Computed values

- cubic KCu₃Mg₂Ru₂O₁₂ (#201): r2SCAN+U shear modulus μ 94 GPa, elastic modulus (E) 239 GPa
- orthorhombic Sr₅Sn₂Ge (#46): r2SCAN enthalpy of formation -0.74 eV/atom
- ZrNb3Fe8 (P3m1), (01-13) surface: PBEsol surface energy γ 3.03 J m⁻²
- hexagonal MnSc₂In₂Al₃O₁₂ (#187): r2SCAN magnetisation with non-collinear order allowed 0.00 T, resultant moment per magnetic site with spin orientations relaxed 0.00 Bohr magnetons
- LiCoF4 (I41md): r2SCAN+U bulk modulus B 76 GPa
- orthorhombic Zn₂NI (#62): G0W0@r2SCAN, before the exciton theoretical G₀W₀ quasiparticle gap (excitonic effects neglected) 3.37 eV
- trigonal Fe₆InRh₅O₁₈ (#162): r2SCAN+U (remark: the magnetic order is undecided) maximum on-site magnetic moment 3.78 Bohr magnetons, Js 0.35 T, E(lowest non-FM order) − E(FM) -247.4 meV per magnetic atom
- triclinic Mn₃Si₆O₁₆ (#1): r2SCAN+U+rVV10 theoretical Eg 1.57 eV
- FeSi2P3 (Imm2): PBEsol shear modulus μ 49 GPa, elastic modulus (E) 128 GPa
- monoclinic La₅Ni₂As (#15): r2SCAN density 6.62 g/cm^3, energy above the lowest-energy combination of other phases 42 meV per atom, cohesive energy 4.55 eV/atom, D(EF) 0.88 per eV per atom
- hexagonal Ti₂Nb₇MoTe₁₂S₄(10-13) (#187): r2SCAN surface energy γ 0.64 J m⁻²
- hexagonal DyMnCo₄ (#186): r2SCAN (remark: 4f moments left out) maximum on-site magnetic moment 3.94 Bohr magnetons, Js 1.45 T, magnitude of the spin polarization at the Fermi level 68 %, E(lowest non-FM order) − E(FM) 113 meV per magnetic atom
- tetragonal Ta₄O₅ (#141): r2SCAN enthalpy of formation -2.38 eV/atom
- tetragonal URuIr₂ (#123): derived from the RPA on the volume (on r2SCAN's orbitals) ρ_RPA 18.58 g/cm^3
- SiTe2Se2 (P21): r2SCAN+rVV10 net magnetization 0.00 μ_B/atom
- CdZnSi2As4 (I-4), light: 638, lifetime: 1, gap: HSE06, bands: semilocal: HSE06, with r2SCAN's spin-orbit correction theoretical band-gap energy (Eg) in the PV cell 1.61 eV
- monoclinic Ag₂Hg₂GeO₅ (#5): r2SCAN mean atomic volume 15.3 Å³/atom
- Mn3P2 (P42/nmc): r2SCAN+rVV10 enthalpy of formation -0.51 eV/atom
- CuGaO3 (R-3): r2SCAN density 6.29 g/cm^3, energy above the lowest-energy combination of other phases 76 meV per atom, cohesive energy 4.33 eV/atom
- orthorhombic MnPdGe (#62): r2SCAN (remark: not an altermagnet) current spin polarization along the optimal direction 0.00 %, maximum altermagnetic spin splitting 0.00 eV, average altermagnetic spin splitting 0.000 eV
- monoclinic KSbTeSe (#14): vdW-DF-cx theoretical Eg 0.76 eV
- monoclinic InSbO₃ (#5): r2SCAN+rVV10 density 6.64 g/cm^3, energy above the lowest-energy combination of other phases 51 meV per atom, cohesive energy 4.43 eV/atom
- trigonal SrGa₂O₃S (#163): r2SCANh theoretical Eg 4.30 eV
- cubic perovskite SrCoO3 (Pm-3m): r2SCAN density 5.88 g/cm^3, energy above the lowest-energy combination of other phases 95 meV per atom, cohesive energy 4.95 eV/atom, D(EF) 0.52 per eV per atom; vs measured: density 5.605 g/cm³ (perovskite, from unit-cell volume)
- orthorhombic HgBeO₂ (#71): r2SCAN+rVV10 mean atomic volume 13.9 Å³/atom
- tetragonal NbGe₂ (#139): the learned potential PET-MAD, at its own relaxed structure and not DFT's volume after relaxation with a machine learning potential 16.21 Å³/atom, E_f (MLIP energies, MLIP-relaxed geometries) -0.217 eV/atom, machine-learned force field energy above the hull of competing phases at MLFF-optimised geometries 114 meV per atom; vs measured: NbGe2 (P6222): formation enthalpy -20.8 kcal/mol (298 K)
- γ-InSe, gap: G0W0, wavelength: 589, thickness: 500: an independent-particle absorption spectrum (r2SCAN+rVV10, shifted to G0W0's gap) theoretical optical absorption edge minus bandgap 0.06 eV, n(589 nm) 2.90, birefringence value (Δn) at λ = 589 nm 0.147
- monoclinic Cs₉(CN)₂I₇ (#10): diffusion Monte Carlo on cohesion (with LDA's fixed nodes) E_coh (DMC) 3.43 eV/atom
- LaYH4 (P4/nmm): r2SCAN density 4.80 g/cm^3, energy above the lowest-energy combination of other phases 15 meV per atom, cohesive energy 3.65 eV/atom, D(EF) 0.26 per eV per atom
- monoclinic BiVO₄ (#11): G0W0 with spin-orbit coupling theoretical Eg 3.62 eV
- tetragonal La₂S₅ (#136): r2SCAN+rVV10 enthalpy of formation -1.78 eV/atom
- monoclinic Fe₂SBr₂ (#12): r2SCAN enthalpy of formation -0.60 eV/atom